- half-Heusler BiCoZr, temperature: 900, bands: hse06, carriers: holes, doping: 19: phonons at Γ and the response to a field (r2SCAN) AMSET input static dielectric constant ε0 28.2, effective polar optical phonon energy 33 meV
- CoNbMgB₆ [Pmma, no. 51], spin-orbit: if heavy: r2SCAN with the coupling to phonons r2SCAN electronic specific heat coefficient γ, including any spin-orbit correction 7.94 mJ/(mol K²)
- Bi₄Ba₃O₁₂ [Im-3m, no. 229]: r²SCAN bulk elastic modulus 122 GPa
- Sn3GeO8 [Immm]: HSE06 calculated VBM–CBM gap 2.8 eV
- PtPd₂Ta [I4/mmm, no. 139], (112) surface plane: r²SCAN surface energy γ 2.0 J/m2
- TmYO2(O2) [Cm], temperature: 300: r²SCAN phonon thermal conductivity κph in the direction where it is highest, from the Boltzmann equation with r2SCAN at 300 K 17.35 W m⁻¹ K⁻¹, isotopically pure average lattice thermal conductivity at 300 K (r2SCAN, BTE) 15.51 W m⁻¹ K⁻¹, relative weight of four-phonon processes in the scattering of heat-conducting phonons at 300 K (r2SCAN Boltzmann transport) 3.2 %, phonon mean free path at 50% cumulative lattice thermal conductivity at 300 K (BTE, r2SCAN) 50.7 nm, r2SCAN phonon thermal conductivity in the a direction at 300 K from Boltzmann transport theory 17.28 W m⁻¹ K⁻¹, BTE-calculated b-direction phonon thermal conductivity κph at 300 K in r2SCAN 16.37 W m⁻¹ K⁻¹
- BaMn2Te6 [I4/mmm]: r2SCAN+rVV10 density ρ 5.37 g/cm^3, E_compound − E_competing phases 138 meV atom⁻¹, cohesive energy (E_coh) 3.30 eV atom⁻¹, Fermi-level density of states 0.20 per eV per atom
- RbPbAt3 [R3c]: HSE06 with spin-orbit coupling spin splitting at the bottom of the conduction band with the HSE06 hybrid functional 142 meV, coefficient of the k-linear term in the conduction-band-edge spin splitting calculated with HSE06 2.34 eV Å, proportion of Rashba-type spin texture at the CB edge calculated with HSE06 100 %, fraction of the CBM spin texture along a single axis (HSE06) 50 %, overall proportion of CBM spin polarization along one axis from HSE06 50 %, valley splitting Δv of the valence band edge at the HSE06 level 0.000 meV